Calculated properties

tetragonal (P42/nmc) Hf0.5Zr0.5O2 with Ga on 6.25% of the cation sites and compensating vacancies on 1.56% of the O sites, clamped to the polar phase's (001) plane at -3% biaxial strain, in its own lowest orientation, one quasi-random Hf15Zr15Ga2O63 cell
functional: r2SCAN+rVV10
average Bader charge of Ga: 2.00 e
average Bader charge of Hf: 2.72 e
average Bader charge of Zr: 2.69 e
average Bader charge of O: -1.35 e

h-BN-like GaN with 8.33% Y substitution on the cation sublattice, layers constrained to be planar, on a wurtzite-phase (0001) template at +2% epitaxial strain, single quasirandom Ga₄₄Y₄N₄₈ supercell
functional: r2SCAN+rVV10
average Bader charge of Ga: 1.69 e
average Bader charge of Y: 1.99 e
average Bader charge of N: -1.71 e

h-BN-like GaN with 41.7% Sc substitution on the cation sublattice, layers constrained to be planar, on a wurtzite-phase (0001) template at +3% epitaxial strain, single quasirandom Ga₂₈Sc₂₀N₄₈ supercell
functional: r2SCAN+rVV10
average Bader charge of Ga: 1.67 e
average Bader charge of Sc: 1.89 e
average Bader charge of N: -1.76 e

sphalerite-type Ga₀.₇₅Sc₀.₂₅N with Al occupying 8.33% of the cation sublattice, unstressed, disorder represented by a single Ga₃₂Sc₁₂Al₄N₄₈ quasirandom cell
functional: r2SCAN+rVV10
average Bader charge of Ga: 1.63 e
average Bader charge of Sc: 1.88 e
average Bader charge of Al: 2.49 e
average Bader charge of N: -1.76 e

wurtzite GaN with Li on 2.08% of the cation sites and Si on 4.17% of the cation sites, stress-free, one quasi-random Ga45Si2LiN48 cell
functional: r2SCAN+rVV10
average Bader charge of Ga: 1.67 e
average Bader charge of Si: 3.14 e
average Bader charge of Li: 0.87 e
average Bader charge of N: -1.71 e

rock-salt GaN co-doped with 8.33 at.% Ca and 8.33 at.% Si (cation basis), unstressed, disorder represented by a single Ga₄₀Ca₄Si₄N₄₈ quasirandom cell
functional: r2SCAN+rVV10
average Bader charge of Ga: 1.72 e
average Bader charge of Si: 3.08 e
average Bader charge of Ca: 1.44 e
average Bader charge of N: -1.81 e

polar orthorhombic (Pca21) ZrO₂ with Ga on 6.25% of the cation sites and F on 3.12% of the anion sites, unstressed, disorder represented by a single Zr₃₀Ga₂O₆₂F₂ quasirandom cell
functional: r2SCAN+rVV10
average Bader charge of Ga: 2.01 e
average Bader charge of Zr: 2.69 e
average Bader charge of O: -1.34 e
average Bader charge of F: -0.80 e

layered hexagonal (held flat) Ga0.75Sc0.25N with Y on 16.7% of the cation sites, stress-free, one quasi-random Ga28Sc12Y8N48 cell
functional: r2SCAN+rVV10
average Bader charge of Ga: 1.63 e
average Bader charge of Y: 1.98 e
average Bader charge of Sc: 1.90 e
average Bader charge of N: -1.76 e

rock salt GaN with Yb on 33.3% of the cation sites, stress-free, one quasi-random Ga32Yb16N48 cell
functional: r2SCAN+rVV10
average Bader charge of Ga: 1.63 e
average Bader charge of Yb: 1.97 e
average Bader charge of N: -1.75 e

wurtzite GaN co-doped with Mg (16.7% of cation sites) and Si (16.7% of cation sites), (0001) film, in-plane biaxial strain +2%, a single quasi-random Ga₃₂Mg₈Si₈N₄₈ configuration
functional: r2SCAN+rVV10
average Bader charge of Ga: 1.65 e
average Bader charge of Mg: 1.70 e
average Bader charge of Si: 3.12 e
average Bader charge of N: -1.91 e

rock-salt Ga₀.₇₅Sc₀.₂₅N doped with 2.08 at.% Y (cation basis), unstressed, disorder represented by a single Ga₃₅Sc₁₂YN₄₈ quasirandom cell
functional: r2SCAN+rVV10
average Bader charge of Ga: 1.71 e
average Bader charge of Sc: 1.92 e
average Bader charge of Y: 2.00 e
average Bader charge of N: -1.77 e

layered hexagonal (held flat) Ga0.75Sc0.25N with compensating vacancies on 4.17% of the cation sites and compensating vacancies on 4.17% of the N sites, unstressed, disorder represented by a single Ga₃₄Sc₁₂N₄₆ quasirandom cell
functional: r2SCAN+rVV10
average Bader charge of Ga: 1.66 e
average Bader charge of Sc: 1.90 e
average Bader charge of N: -1.72 e

h-BN-like GaN with 50% Sc substitution on the cation sublattice, layers constrained to be planar, on a wurtzite-phase (0001) template at -3% epitaxial strain, single quasirandom Ga₂₄Sc₂₄N₄₈ supercell
functional: r2SCAN+rVV10
average Bader charge of Ga: 1.66 e
average Bader charge of Sc: 1.86 e
average Bader charge of N: -1.76 e

layered hexagonal (held flat) GaN with compensating vacancies on 4.17% of the cation sites and compensating vacancies on 4.17% of the N sites, Ga₄₆N₄₆ periodic cell, no epitaxial constraint, relaxed lattice
functional: r2SCAN+rVV10
average Bader charge of Ga: 1.69 e
average Bader charge of N: -1.69 e

wurtzite GaN with Zn on 8.33% of the cation sites and Zr on 8.33% of the cation sites, stress-free, one quasi-random Ga40Zn4Zr4N48 cell
functional: r2SCAN+rVV10
average Bader charge of Ga: 1.66 e
average Bader charge of Zn: 1.11 e
average Bader charge of Zr: 2.30 e
average Bader charge of N: -1.67 e

wurtzite-type GaN with boron substituted on 16.7% of the cation sites, (0001) film, in-plane biaxial strain -3%, a single quasi-random Ga₄₀B₈N₄₈ configuration
functional: r2SCAN+rVV10
average Bader charge of Ga: 1.67 e
average Bader charge of B: 2.25 e
average Bader charge of N: -1.76 e